Computed values

sphalerite-structure AlN:La (16.7 at.% of cations), zero pressure, one Al40La8N48 SQS
functional: r2SCAN meta-GGA
remark: not checked against measurements
energy relative to the wurtzite phase: -53.0 meV per formula unit

reaction Ru(dmpd)* + O* → Ru* + CH3C(CH2)CHC(CH3)CH2O* on Ru(0001), dmpd: 2,4-dimethylpentadienyl
functional: r²SCAN+rVV10//rev-vdW-DF2
remark: this method puts whole depositions too far uphill
Δ_rE for separately adsorbed species: 0.89 eV

reduced-density amorphous InGaZnO4 (ρ = 5.24 g cm⁻³), O atom (bonded to 3 In and 1 Ga; 3.86 Å from the defect) at interstitial H (charge +1; as a hydroxyl; nearest metals Zn at 2.5 Å, Zn at 2.5 Å, In at 2.8 Å, In at 2.8 Å and Ga at 2.9 Å)
functional: r2SCAN meta-GGA
remark: such values missed their lab check; a learned potential made the glass; includes a lasting rearrangement of the glass
¹⁷O quadrupolar coupling constant C_Q: 2.66 MHz
quadrupolar asymmetry: 0.17

dissociative attachment process e + C2Cl4 → Cl⁻ + CCl2CCl in the gas phase, parent molecule: tetrachloroethylene
functional: CCSD(T)//ωB97X-D3(BJ)
remark: not checked against measurements
0 K thermochemical threshold energy: 0.27 eV

the reaction Al(CH3CH(CH2)CH3)2F* → Al(CH3CH(CH2)CH3)2* + F* on Al-terminated Al3Ti(110)
functional: harmonic transition-state theory on RPBE//rev-vdW-DF2
remark: only an estimate, as no saddle converged
log10 of the forward rate constant in s⁻¹ at 200 °C: 8.6
log10 of the forward rate constant in s⁻¹ at 300 °C: 9.4
log10 of the forward rate constant in s⁻¹ at 400 °C: 10.0
log₁₀(k_−1/s⁻¹), reverse step, per site with θ = 1 for each reacting adsorbate, T = 300 °C: 9.9
base-10 logarithm of the reactive sticking coefficient at 300 °C: -8.1

β-silicon nitride (P63/m, no. 176), magnesium incorporated on the silicon sublattice next to carbon incorporated on the silicon sublattice, charge 0, C1 symmetry, local vibrational mode: the highest of 4 found about its light atoms, mainly a stretch of N-C
functional: PBEsol at r²SCAN's lattice
remark: further local modes may be missing
vibrational frequency in the harmonic approximation: 1458 1/cm

3C-SiC (F-43m) containing 1.5×10²¹ cm⁻³ of substitutional Ge_Si (3.12% of the Si sublattice), neutral dopants on a regular lattice, r2SCAN cell of the dopant-free crystal, SOC off
functional: HSE06 on r²SCAN geometries
remark: not checked against measurements
number of itinerant carriers in the host bands per dopant: 0.00
theoretical undoped host band gap: 2.223 eV
theoretical gap between occupied and unoccupied bands of the doped supercell at the sampled k-points: 2.233 eV

gas-phase oxidative addition Rh(acac)(cod) + NH3 → RhH(acac)(NH2)(cod), acac: acetylacetonate, cod: 1,5-cyclooctadiene
functional: PW6B95-D3(BJ)//ωB97X-D3(BJ)
remark: the same calculation in ωB97M-V missed its lab check on transition metals' reaction enthalpies; a species has a lower, rearranged form
Δ_rH(298 K): 128.5 kJ mol⁻¹